Task: estimate the DFT (LDA) result for HfSi₅N₈ (space group Pm) (remark: doubtful).
Answer: conduction-band effective mass 0.99 mₑ